Calculated properties

Compound; System; Theory; Remark; Result
threefold-coordinated Ga with a dangling bond, bonded to two As and one O, near the interface of Al₂O₃ on the cation-terminated In₀.₅Ga₀.₅As(001) surface; 0.5 Å into the In0.5Ga0.5As from interface 2, the lower cation-terminated (001) face of In0.5Ga0.5As against Al2O3, total charge 0, reaction: among the atoms of Ga-H + H′2, a step that breaks In-H and H-H and forms Ga-H, In-O and H-H; r2SCAN+rVV10; "one path at one site in one model; a more direct path may be much lower; not checked against measurements"; reverse barrier 0.71 eV
α-cristobalite SiO2(101) with 4.9 single silanols per nm²; reaction O-H* + SiMe3Cl + NH3 → O-SiMe3* + NH3·HCl (first ligand exchange), 1.63 nm² cell; ωB97M-V//r2SCAN+rVV10; "r2SCAN+rVV10 missed its lab check on barriers; a higher saddle may lie on the way; the saddle covers only a later part of the step; the saddle covers only part of the step"; reverse barrier (from the adsorbed products) 1.18 eV